DFT results

HfTiZrSe4Te2 [Cm] | r2SCAN+D3(BJ) | volumetric mass density: 6.251 g/cm³ | ⟨d_NN⟩: 2.652 angstrom | a: 14.40 angstrom | b: 3.766 angstrom | c-axis length: 9.094 angstrom | cell angle beta (conventional cell): 106.8 deg
Hf1 Te2 [P-3m1, No. 164] | PBE+D3(BJ) | formation enthalpy: -0.82 eV per atom
MgCdS2 [P3m1] | GLLB-SC | calculated bandgap energy: 3.63 eV
fcc Pt (001) surface, 6.0 Å thick layer | PBE+rVV10L | calculated bandgap energy: 0.00 eV [measured: bulk Pt (Fm-3m): band gap 0 eV (a metal, no gap)]
GaAl4N5 [C2/m], (100) surface, 12.6 Å film | DFT-PBE | E_vac − E_F: 5.09 eV
Al4 Ga1 [P-1, No. 2], V_{Al}× (next to 9 Al and 3 Ga), 35 atoms per supercell | DFT-PBEsol | electronic DOS in a window of about ±0.4 eV centered on the Fermi energy: 0.400 states/eV per atom
Ge1 Si1 [Imm2, No. 44], V_{Si}× (site 4 of 5), 50 atoms per supercell | DFT-PBE | mean outward displacement of first-shell atoms from the defect site: -0.163 angstrom | maximum host-atom displacement: 0.267 angstrom
ferruccite (NaBF4) [Cmcm, No. 63], (001) surface, 13.8 Å thick layer | DFT-PBEsol | calculated minimum vertical band gap: 8.183 eV